cubic CeO₂, vanadium-for-cerium substitution by r²SCAN → Q_Bader(V), q = +2 2.32 e, Q_Bader(V), q = +1 2.32 e, Q_Bader(V), q = -1 1.96 e